Simulation summary

Within RPBE ΔSCF on r2SCAN+rVV10 geometries, a C atom (in CH3; bonded to 3 H, and to 3 Ta of the surface; one of 2 alike) of reacted GaMe3 (split into CH3Ga (on Ta) and 2 × CH3 (on Ta)) on clean Ta(110) surface (coverage = 0.81/nm2) (remark: not checked against measurements; other products may be lower) is found to have a ΔBE(C 1s) vs. C bonded to 3 H and Ga in GaMe3(g) (adsorbate-free surface work function added) of -0.58 eV.
A C atom (in C2H5; bonded to 3 H and C) of the adsorbed product of the step ZnEt2 → ZnEt* + Et* on clean Cu(110) surface (coverage = 0.93/nm2) was studied in PBEsol ΔSCF on r2SCAN+rVV10 geometries (remark: not checked against measurements; the product may have lower forms), where its ΔBE (C 1s, adsorbate-free surface WF added) vs. C bonded to 3 H and C in DEZn gas equals -1.71 eV.